Computed values

bixbyite indium(III) oxide (Ia-3, No. 206), Al-N pair (Al(In)–N(O)), charge 0, spin 1/2, on the In site with 6 O at a mean 2.18 Å, about C1 symmetry, nucleus: In with 5 O at 2.11 to 2.22 Å and 1 N at 2.47 Å, 2.47 Å from the atom with the most spin by PBEsol on HSE06 geometries (remark: the isotropic part lacks core polarization) => isotropic hyperfine coupling constant a_iso for ¹¹⁵In -120 MHz, ¹¹⁵In dipolar hyperfine coupling T (A∥ = A_iso + 2T) 15.4 MHz
a-In–Ga–Zn–O with cation ratio In:Ga:Zn = 3:1:2, O atom (bonded to 1 In, 1 Ga and 1 Zn; 2.69 Å from the defect) at an O vacancy holding one H (charge -1; as H on metal; the missing O was bonded to 3 In and 1 Ga; nearest metals In at 2.0 Å, Ga at 2.1 Å, In at 2.2 Å, In at 2.2 Å and Zn at 3.3 Å) by HSE06 on r²SCAN geometries (remark: such values missed their lab check; a learned potential made the glass; it may ionize in a larger cell; metals trap two of the electrons, and in HSE06 such forms are almost never as stable as charge +1) => NQCC C_Q for ¹⁷O 4.20 MHz
transition state of the first step in aqueous-phase In-O cleavage of the In₂O₃ model compound InCl₂(H₂O)-OIn(OH)₂(H₂O) by F⁻, 3 further explicit waters, etchant at 1 mol/L, a path on which the metal first binds the new group; at this point: In-F forms by ωB97M-V/SMD//B3LYP-D4 => WBI of the In–O bond to the leaving group 0.34, IAO net charge q(In) of the central atom 1.32 e, IAO partial charge of the leaving oxygen atom -0.90 e, In-F Wiberg bond order (forming bond) 0.09
rhombohedral LN (R3c, No. 161), Mn atom occupying a Li lattice site by DFT-HSE06 (remark: this charge state isn't settled) => nearest-neighbor Mn-O distance (charge state 0) 2.07 angstrom, displacement of Mn from the lattice site in charge state 0 0.05 angstrom, nearest-neighbor Mn-O distance (charge state -2) 2.05 angstrom, displacement of Mn from the lattice site in charge state -2 0.06 angstrom
clean Ge(100)-p(2×2) with buckled dimers, C atom (bonded to 3 H and Si; one of 3 alike) of intact adsorbed SiHMe3, surface concentration Γ = 0.78 nm⁻² by r²SCAN on r²SCAN+rVV10 geometries => ground-state partial charge on C from Bader analysis -0.80 e, final-state partial charge on C from Bader analysis, including the charge of the core hole -1.44 e, extra electrons in the adsorbate's Bader volumes with the core hole relative to the ground state (overestimate of charge transfer) 0.16, max–min spread in initial-state C 1s chemical shifts among like atoms 0.15 eV
Zn₂SnO₄ (P₄₁₂₂), with 6.25% of Zn replaced by In (1.5 × 10^21 cm^-3), dopants: neutral and periodic, site neighbors: 6 O, lattice: undoped r2SCAN, site symmetry: 2, SOC: off by HSE06 on r²SCAN geometries (remark: this method missed its lab check; another form is close in energy, and other methods may prefer it) => optical effective mass along the c axis (undoped host, rigid bands, same electron concentration) 0.449 m_0, optical effective mass for E ⊥ c (pure host, rigid bands, equal electron count) 0.457 m_0
amorphous indium zinc oxide with an atomic In:Zn ratio of 1:5, O atom (bonded to 1 In and 3 Zn; 3.52 Å from the defect) at an O vacancy holding one H (charge -1; as H on metal; the missing O was bonded to 1 In and 3 Zn; nearest metals Zn at 1.9 Å, Zn at 2.0 Å, Zn at 2.1 Å, In at 2.6 Å and Zn at 3.1 Å) by DFT-r2SCAN (remark: not checked against measurements; a learned potential made the glass; metals trap two of the electrons, and in HSE06 such forms are almost never as stable as charge +1; without the cell's charged background, about 0.2 eV higher per unit of positive charge; with the core hole its sign may differ) => initial-state O 1s core-level binding energy shift relative to the O average in the defect-free film 0.47 eV, initial-state ΔBE(O 1s) vs. the same atom without the defect 0.04 eV
amorphous indium zinc oxide with an atomic In:Zn ratio of 5:1, O atom (neighbours In at 2.08 Å (which has 5 O), Zn at 2.11 Å (4 O), In at 2.20 Å (5 O), In at 2.36 Å (6 O); 2.85 Å from the defect) at an O vacancy (charge 0; the missing O was bonded to 2 In and 1 Zn; nearest metals Zn at 1.7 Å, In at 2.1 Å, In at 2.5 Å, Zn at 2.7 Å and In at 3.0 Å) by r²SCAN ΔSCF (remark: not checked against measurements; a learned potential made the glass; it may ionize in a larger cell) => ΔBE(O 1s) relative to the O mean in the defect-free film 0.25 eV
fragmentation of surface-bound CoH(PF₃)₄ into CoH(PF₃)₃ and PF₃ adsorbates on Si-terminated CoSi₂(111) after preadsorption of 4.7 × 10¹⁴ I atoms/cm², lateral cell area: 1.49 nm² by RPBE//rev-vdW-DF2 (remark: only an estimate, as no saddle converged) => E_TS − E(gas-phase reactant) 2.18 eV, change in apparent activation energy relative to the clean surface, both measured from the gas phase 0.10 eV
ruthenium monosilicide (RuSi) (Pm-3m, No. 221), Co dissolved, chemical potentials bounded by the elemental phases or spontaneous vacancy formation, competing compounds not considered by PBEsol on r²SCAN geometries (remark: not checked against measurements; a structure wasn't relaxed in its final electronic state) => equilibrium E_a for interstitial diffusion from the ground-state site, Ru-rich 5.49 eV, equilibrium E_a for interstitial diffusion from the ground-state site, Si-rich 6.41 eV
H interstitial near the Si(001) interface with HfSiO₄, 3.7 Å into Si, measured from interface 1, the upper (001) Si face in contact with HfSiO₄, 2 Si bonds (q = +1), 1 Si bonds (q = -1) by DFT-HSE06 (remark: one site in one model; one charge is only metastable; its depth differs with its charge; this method missed its lab check) => thermodynamic charge-state transition energy (0/-1) from the top of the silicon valence band -0.02 eV, (0/-1) charge transition level below the CBM of Si 1.15 eV, (0/-1) charge transition level above the a-HfSiO₄ VBM 2.77 eV, trap depth below the conduction band of amorphous HfSiO₄, 0/-1 transition 3.13 eV
amorphous SiO2 between Ru(0001) electrodes with 1.1 more O per nm², Al on Ru's site (in the electrode's outer plane; nearest its centre are Al at 0.0 Å, O at 1.9 Å and Ru at 2.7 Å) in a stack by PBEsol on r²SCAN geometries (remark: atoms' shifts narrowly missed their lab check; one small model of the interface) => initial-state shift in the 1s binding energy of one oxygen atom caused by the defect centered 1.9 Å away -0.10 eV, change in Ru 3d binding energy on introducing the defect (initial-state model, single-atom value, 3rd highest among 3 kinds of site 2.7 Å from the defect centre) -0.29 eV, defect-induced Ru 3d core-level binding energy shift (initial-state approximation, single atom at 2.7 Å from the defect centre, 2nd highest in value of 3 groups there) -0.18 eV, defect-induced initial-state Ru 3d binding-energy shift for one atom 2.7 Å from the defect center (highest value among 3 site types at that distance) -0.10 eV, change in Ru 3d binding energy on introducing the defect (initial-state model, single-atom value, 3rd highest among 3 kinds of site 2.8 Å from the defect centre) -0.29 eV, mean defect-induced initial-state ΔE_B(Ru 3d) over 3 atoms 2.8 Å from the defect's centre (2nd highest of 3 groups there) -0.16 eV
excess nitrogen atom in a-Ti₃₅Si₂₂N₄₃, in one cell, at the highest saddle of the easiest endless path, with nearby atoms Si 1.81, Ti 1.93, Ti 1.95, Si 1.98 Å away, without zero-point energy by RPBE on rescaled r²SCAN geometries (remark: not checked against measurements; exchange with the host's own atoms wasn't searched, and may be easier; for H in metallic glasses such barriers are mostly above the measured ones; a learned potential made the glass) => overall activation barrier per atom for permeation from N₂ in the gas phase 0.67 eV, E_a for diffusion 1.72 eV
rhombohedral LAO, Fe atom occupying an Al lattice site, net spin moment: 3 μB for charge +2, 2 μB for charge +1 by DFT-r2SCAN (remark: the spin is unsure; such energies were too low in their lab check) => vertical emission energy for radiative capture of an electron by the defect in charge state +2 3.01 eV, vertical optical transition energy for electron ionization at q = +1 4.31 eV, photon energy of vertical emission on hole capture at charge +1, if radiative 0.08 eV, vertical photoionisation energy for hole release from charge state +2 1.38 eV
a-In–Ga–Zn–O with cation ratio In:Ga:Zn = 1:3:6, Ga atom (bonded to 4 O; 2.90 Å from the defect) at an O vacancy holding two H (charge +2; as one H on metal and a hydroxyl; the missing O was bonded to 1 Ga and 3 Zn; nearest metals Ga at 1.6 Å, Zn at 2.1 Å, Zn at 2.1 Å, Zn at 2.6 Å and In at 3.4 Å) by HSE06 on r²SCAN geometries (remark: such values missed their lab check; a learned potential made the glass) => ⁷¹Ga C_Q -12.5 MHz
interstitial H near the Si₃N₄/GaN(1-100) interface, 0.0 Å into GaN from interface 2, bonded to 1 N in charge state +1 and to 1 Si in charge state -1 by DFT-HSE06 (remark: one site in one model; one charge is only metastable; the defect moves or rebonds away from this site; the H stays a proton, with its electrons on the stack's own atoms; its depth differs with its charge; this method missed its lab check) => +1/0 trap level above the GaN valence band edge 4.10 eV, E_C − E_t (+1/0, GaN) -0.89 eV, (+1/0) charge transition level above the a-Si₃N₄ VBM 3.08 eV, trap depth below the conduction band of amorphous Si₃N₄, +1/0 transition 1.36 eV
cassiterite (stannic oxide), Ga-Ga pair (Ga(Sn)–Ga(Sn)), q = -1, S = 1/2, approximate Cs symmetry by PBEsol on HSE06 geometries => total spin population on the Ga atoms -0.01 electrons, total spin population on the O atoms 1.03 electrons, total spin population on the Sn atoms -0.02 electrons
CH₃CHCHC(a) → CH₂CHCHC(a) + H(a) on RuAl(110)-Al/Ru by rev-vdW-DF2 (remark: this method missed its lab check) => E_TS − E_IS, with the adsorbed reactant as initial state 0.54 eV
W diffusion along the coincidence interface of Mo(110) with Ti-terminated TiN(111), matched at 14:13 surface cells, rotated by 0.8°, TiN strained by 0.2% and -2.7% by DFT-PBEsol (remark: the same calculation in r2SCAN missed its lab check; an idealized interface) => E_m(W_Mo–V_Mo) along [-111] 1.36 eV, E_m(W_Mo–V_Mo) along [1-12] 1.36 eV
wurtzite GaN (P63mc), Be on Ga's site next to Mn on Ga's site, charge +1, spin 1, about Cs symmetry, nucleus: Ga with 4 N at 1.93 to 2.02 Å, 3.2 Å from the atom with the most spin, mean of 2 alike by DD-PBE0 on HSE06 geometries (remark: the isotropic part lacks core polarization) => isotropic hyperfine parameter a(⁶⁹Ga) 26.2 MHz, dipolar hyperfine coupling T(⁶⁹Ga) (A∥ = A_iso + 2T) 1.76 MHz
unsupported 6-cation-layer ZrO₂ (110) slab cleaved from the tetragonal P42/nmc phase, indexed to lattice parameters 3.6, 3.6 and 5.2 Å, both faces N-substituted, each with 1 × (2 N for 3 O) per 26 Å² cell by r²SCAN+rVV10 (remark: not checked against measurements; it may have no barrier to the lower form; only metastable) => average bond length of 4-fold coordinated surface N 2.21 angstrom, mean Bader charge q_B of μ_4-N at the surface -1.72 e, average bond length of 2-fold coordinated surface O 2.03 angstrom, mean Bader charge q_B of μ_2-O at the surface -1.29 e
bare Mo(110), N atom (bonded to H, and to 3 Mo of the surface) of intact adsorbed NH, coverage 0.89 per nm² by RPBE ΔSCF on r²SCAN+rVV10 geometries => E_B(N 1s) (E_F = 0, calibrated to one experimental line) 397.33 eV
GeSe₂ in the amorphous state, reaction Ge-Se + HBr → Ge-Br + H-Se of one molecule with one Ge-Se bond, one site chosen for a low-lying TS, d(Ge–Se) = 2.39 Å, ∠Ge–Se–Ge = 103°, 4 Se on the attacked Ge, 2 Ge on the leaving Se by rev-vdW-DF2 on r²SCAN+rVV10 geometries (remark: barely checked against measurements; a learned potential made the glass; probably about 0.2 eV too low, to judge by coupled cluster on molecules; the highest of 3 saddles; a higher saddle may lie on the way; counted from a lower form of the glass) => barrier height ΔE‡ relative to the infinitely separated molecule and glass 0.05 eV
PdSi (Pnma), free-standing 0.52 nm thick (010) film, 3 atomic layers, 300 K, current along [100] by RPBE on rescaled r²SCAN geometries (remark: not checked against measurements) => ballistic conductance per unit width G/W 2.60 G₀/nm, area-specific ballistic conductance G_bal/A 0.385 ×10¹⁵ S/m², bulk-normalized ballistic conductance per area 0.663, (σ/τ)/(σ/τ)_bulk at equal constant τ 0.315